compound & case & method & minimum N-Cu distance between adsorbate N and surface Cu [Å] \\
\hline
N2 adsorption complex on clean Cu(100) & molecular adsorption, coverage 0.99 nm⁻² & RPBE & 2.07 \\